First-principles data

We ran vdW-DF-cx on AgBr6HfIn [R3, no. 146] and found that its E_f is -0.97 eV/atom.

When Mg2NiPtSb2 [P-4m2, no. 115] is calculated with r²SCAN+rVV10, the net spin moment is 0.00 μB/atom.

When ordered Mg0.4Zn0.6Pd [Pmmm, no. 47] is calculated with r2SCAN, the r2SCAN electron-phonon resistivity at room temperature in the lowest-resistivity direction is 3.08 micro-ohm cm, the resistivity ratio of the least conductive to the most conductive direction at the r2SCAN level is 2.34, the r2SCAN electron-phonon resistivity at 77 K in the Ziman approximation is 0.81 micro-ohm cm, the phonon-limited (1/ρ)(dρ/dT) at room temperature from r2SCAN is 0.354 % per K, the Drude momentum relaxation time at room temperature calculated with r²SCAN is 24.8 fs and the ħω_p (r²SCAN) is 6.63 eV.

We ran derived from perturbation theory for the dielectric response (r²SCAN) on Br2PbSe6 [C2/m, no. 12] and found that its maximum refractive index n over all polarization directions is 2.55 and its average Pb BEC is 3.71 e.

When GaO8Sb2Y [P2/c, no. 13] is calculated with HSE06, the theoretical minimum direct band gap is 3.67 eV and the density ρ is 6.38 g/cm^3.

We ran r²SCAN, without spin-orbit coupling on AsCa3N [Pnma, no. 62] and found that its average electron effective mass is 0.45 mₑ.

We ran a learned potential, Reuss's bound at 300 K, on a structure that the potential relaxed and DFT didn't on C2LuNb [R-3m, no. 166] and found that its KR (300 K, MLIP) is 220.3 GPa.

We ran r²SCAN+rVV10, from the optical spectrum on CaIn5N2 [P-3m1, no. 164] (wavelength: 633, thickness: 10) and found that its plasma frequency ωp of the free electrons is 4.54 eV.